Simulation summary

We ran HSE06 on tetragonal cobalt nickel gallium germanide (CoNi3Ga4Ge4) (I-42m, No. 121) (uniaxial strain ε = -1.2% along [110]) and found that its N(E) within ~0.4 eV of EF is 0.306 states/eV per atom, its E_strain is 0.976 meV/atom and its axial stress under uniaxial loading (tensile positive) is -1.936 GPa.
We ran r²SCAN on orthorhombic silver aluminium oxide (Pna2_1, No. 33) ([001]–[010] shear strain: +3.6%) and found that its E_strain is 1.935 meV/atom and its shear stress component is 1.359 GPa.
When tetragonal Rb4 Se1 Te1 (P4/mmm, No. 123) is calculated with GW (G0W0 from r²SCAN), the theoretical min. direct gap is 3.481 eV.
When TiWAl (Fmm2) is calculated with PBEsol, the N(E) within ~0.2 eV of EF is 0.830 states/eV per atom, the Voigt–Reuss–Hill shear modulus is 72.92 GPa, the Hill-averaged Young's modulus is 191.0 GPa, the isotropic Poisson ratio (VRH) is 0.310, the speed of sound (longitudinal, polycrystalline) is 5.378 km s⁻¹ and the aggregate shear-wave velocity VS is 2.823 km s⁻¹.
We ran WC on rhombohedral yttrium aluminum oxide (YAl3O6) (R3, No. 146) (uniaxial strain ε = +2.25% along [0001]) and found that its E_strain is 4.045 meV/atom and its axial stress under uniaxial loading (tensile positive) is 5.908 GPa.
We ran PBEsol on tetragonal intermetallic CaMgPt2Al (I-4m2, No. 119) and found that its ab-plane ρ × λ is 14.04 10⁻¹⁶ Ω m², its ρλ along the c-axis is 11.27 10⁻¹⁶ Ω m², its isotropic Poisson ratio (VRH) is 0.371, its speed of sound (longitudinal, polycrystalline) is 4.007 km s⁻¹, its aggregate shear-wave velocity VS is 1.817 km s⁻¹ and its Debye temperature from elastic constants is 227.8 K.
When hexagonal zirconium tantalum phosphide (ZrTaP) (P-62m, No. 189) is calculated with PBEsol, the formation energy from the elements is -1.00 eV per atom.
We ran PBEsol+DMFT on Ni2Zn2Ge (P-3m1) and found that its theoretical bandgap energy is 0.00 eV.
We ran PBEsol on tetragonal Cu1 Hg1 Na1 Se4 Sn1 (I-4, No. 82) ((110)-plane biaxial strain: +2.4%) (remark: without LO-TO splitting) and found that its highest optical phonon frequency at Γ is 211 cm⁻¹.
When tetragonal potassium gallium chloride (K2GaCl5) (I4mm, No. 107) is calculated with PBEsol (remark: doubtful), the hole eff. mass (directional harmonic avg.) is 2.372 m_e.
When tetragonal Au1 K5 O2 Se1 (P4/mmm, No. 123) is calculated with HSE03+SOC, the average volume per atom is 28.6 Å3/atom.
When cubic intermetallic LuAu5 (F-43m, No. 216) is calculated with r²SCAN, the formation energy from the elements is -0.41 eV per atom.